Formula, Space group, System, Method, Remark, Result
HfSi2O6, C2/c, substitutional Al impurity at the Si site, "r2SCAN, against HSE06's band edges", -, "acceptor ionization energy 1.94 eV; ionization energy of the deepest defect level, measured from the nearer band edge 1.94 eV"
ordered ZnSiSb0.5As1.5, C2, substitutional Au impurity at the Zn site, "r2SCAN, against HSE06's band edges", -, "acceptor ionization energy 0.20 eV; ionization energy of the deepest defect level, measured from the nearer band edge 0.20 eV"
beta-PbO, Pbcm, Rb on Pb's site, "r2SCAN+rVV10, against HSE06's band edges", -, "acceptor ionization energy 0.56 eV; ionization energy of the deepest defect level, measured from the nearer band edge 0.56 eV"
MgBeSn2As4, I-4, Si on As's site, "r2SCAN+rVV10, against HSE06's band edges", -, "acceptor ionization energy 0.50 eV; ionization energy of the deepest defect level, measured from the nearer band edge 0.50 eV"
CaFe2O4-type SrY2O4, -, substitutional Rb impurity at the Sr site, "r2SCAN, against HSE06's band edges", -, "acceptor ionization energy 0.72 eV; ionization energy of the deepest defect level, measured from the nearer band edge 0.72 eV"
Cd4BeTe5, I-4, substitutional As impurity at the Te site, "r2SCAN+rVV10, against HSE06's band edges", -, "acceptor ionization energy 0.33 eV; ionization energy of the deepest defect level, measured from the nearer band edge 0.33 eV"
Ag2CdSiSe3S, Cm, N on Se's site, a hydrogen-like model (on r2SCAN+rVV10's band mass), a hydrogen-like estimate, "acceptor ionization energy 0.11 eV; ionization energy of the deepest defect level, measured from the nearer band edge 0.11 eV"
Ag2Ga2SeS3, C2, As on S's site, "r2SCAN, against HSE06's band edges", -, "acceptor ionization energy 1.16 eV; ionization energy of the deepest defect level, measured from the nearer band edge 0.87 eV"
olivine Mg2GeO4, -, substitutional Al impurity at the Ge site, "r2SCAN, against HSE06's band edges", -, "acceptor ionization energy 2.06 eV; ionization energy of the deepest defect level, measured from the nearer band edge 2.06 eV"
Bi2Ge3O9, P6_3/m, substitutional Zn impurity at the Bi site, "r2SCAN, against HSE06's band edges", -, "acceptor ionization energy 0.93 eV; ionization energy of the deepest defect level, measured from the nearer band edge 0.93 eV"
Ca7V3N9, P2_1/m, substitutional Sn impurity at the vanadium site, "r2SCAN, against HSE06's band edges", -, "acceptor ionization energy 0.29 eV; ionization energy of the deepest defect level, measured from the nearer band edge 0.29 eV; peak emission energy Eem of the defect 0.58 eV; classical carrier capture barrier ΔEb 0.23 eV"
ordered Hg0.4Cd0.6Se0.2S0.8, I-4m2, substitutional Li impurity at the Cd site, a hydrogen-like model (on r2SCAN+rVV10's band mass), a hydrogen-like estimate, "acceptor ionization energy 0.05 eV; ionization energy of the deepest defect level, measured from the nearer band edge 0.05 eV"
In2AlSb3, I-4m2, O at an interstitial site, "r2SCAN+rVV10, against HSE06's band edges", -, "acceptor ionization energy 0.53 eV; ionization energy of the deepest defect level, measured from the nearer band edge 0.41 eV"
ordered AlSb0.75As0.25, P-43m, substitutional Mg impurity at the Al site, "r2SCAN+rVV10, against HSE06's band edges", -, "acceptor ionization energy 0.12 eV; ionization energy of the deepest defect level, measured from the nearer band edge 0.12 eV"
monoclinic AlNbO4, C2/m, Cd on Al's site, "r2SCAN, against HSE06's band edges", -, "acceptor ionization energy 1.70 eV; ionization energy of the deepest defect level, measured from the nearer band edge 1.70 eV"
β-CdP2, P4_32_12, substitutional Ag impurity at the Cd site, "r2SCAN, against HSE06's band edges", -, "acceptor ionization energy 0.47 eV; ionization energy of the deepest defect level, measured from the nearer band edge 0.47 eV; peak emission energy Eem of the defect 1.57 eV; classical carrier capture barrier ΔEb 5.96 eV"
Cs2In2Sb3, P2_1/c, O at an interstitial site, "r2SCAN+rVV10, against HSE06's band edges", -, "acceptor ionization energy 1.31 eV; ionization energy of the deepest defect level, measured from the nearer band edge 0.16 eV"
SrZn2As2, P-3m1, Zn vacancy, a hydrogen-like model (on r2SCAN+rVV10's band mass), a hydrogen-like estimate, "acceptor ionization energy 0.02 eV; ionization energy of the deepest defect level, measured from the nearer band edge 0.06 eV"
ordered ZnSnSb1.5As0.5, C2, substitutional Si impurity at the Sb site, a hydrogen-like model (on r2SCAN+rVV10's band mass), a hydrogen-like estimate, "acceptor ionization energy 0.02 eV; ionization energy of the deepest defect level, measured from the nearer band edge 0.02 eV"
ordered InSb0.25As0.75, P-43m, F at an interstitial site, a hydrogen-like model (on r2SCAN+rVV10's band mass), a hydrogen-like estimate, "acceptor ionization energy 0.02 eV; ionization energy of the deepest defect level, measured from the nearer band edge 0.02 eV"
ordered MgGe0.5Si0.5N2, Pmn2_1, O at an interstitial site, "r2SCAN, against HSE06's band edges", -, "acceptor ionization energy 2.59 eV; ionization energy of the deepest defect level, measured from the nearer band edge 1.38 eV"
Hf(CN2)2, Pbcn, substitutional Sc impurity at the Hf site, "r2SCAN, against HSE06's band edges", -, "acceptor ionization energy 0.73 eV; ionization energy of the deepest defect level, measured from the nearer band edge 0.73 eV; peak emission energy Eem of the defect 2.44 eV; classical carrier capture barrier ΔEb 2.20 eV"
SrTe3O8, P42/m, Ti on Te's site, "r2SCAN, against HSE06's band edges", -, acceptor ionization energy 0.91 eV
ordered LiTa0.125Nb0.875O3, R3, substitutional Hf impurity at the Nb site, "r2SCAN, against HSE06's band edges", -, "acceptor ionization energy 1.06 eV; ionization energy of the deepest defect level, measured from the nearer band edge 1.06 eV; peak emission energy Eem of the defect 2.67 eV; classical carrier capture barrier ΔEb 1.37 eV"
ordered Hg0.25Zn0.75Se, Pmn2_1, substitutional Au impurity at the Zn site, "r2SCAN+rVV10, against HSE06's band edges", -, "acceptor ionization energy 0.72 eV; ionization energy of the deepest defect level, measured from the nearer band edge 0.72 eV; peak emission energy Eem of the defect 0.80 eV; classical carrier capture barrier ΔEb 0.93 eV"
ordered CdGeAs0.5P1.5, C2, substitutional Cu impurity at the Cd site, "r2SCAN, against HSE06's band edges", -, "acceptor ionization energy 0.05 eV; ionization energy of the deepest defect level, measured from the nearer band edge 0.05 eV"
BaCaSi, Pnma, N at an interstitial site, "r2SCAN, against HSE06's band edges", -, "acceptor ionization energy 0.35 eV; ionization energy of the deepest defect level, measured from the nearer band edge 0.32 eV"
antiperovskite K3OI, -, K vacancy, "r2SCAN+rVV10, against HSE06's band edges", -, "acceptor ionization energy 1.02 eV; ionization energy of the deepest defect level, measured from the nearer band edge 1.02 eV"
Y6MoO12, R-3, substitutional Ba impurity at the Y site, "r2SCAN, against HSE06's band edges", -, acceptor ionization energy 1.25 eV
Hg2BeTe3, Cmc21, As on Te's site, a hydrogen-like model (on r2SCAN+rVV10's band mass), a hydrogen-like estimate, "acceptor ionization energy 0.02 eV; ionization energy of the deepest defect level, measured from the nearer band edge 0.02 eV"
Al2SiTe, I-42d, Cd on Al's site, "r2SCAN, against HSE06's band edges", -, "acceptor ionization energy 0.24 eV; ionization energy of the deepest defect level, measured from the nearer band edge 0.24 eV"
tetragonal BaMoO4, -, Be at an interstitial site, "r2SCAN, against HSE06's band edges", -, "acceptor ionization energy 5.32 eV; ionization energy of the deepest defect level, measured from the nearer band edge 2.08 eV"